crystal, space group, case, functional, remark, "equilibrium activation energy of diffusion by Ta vacancies, from its most stable site (Ta-rich) [eV]", "equilibrium activation energy of diffusion by Ta vacancies, from its most stable site (N-rich) [eV]"
TaN (tantalum nitride), "P-62m, No. 189", "W impurity, rich limits from the elemental reference phases or the onset of spontaneous vacancy formation, neglecting secondary compound phases", RPBE on r2SCAN geometries, the same calculation in r2SCAN missed its lab check; may not be converged with the cell's size; this route is in doubt, 5.96, 3.99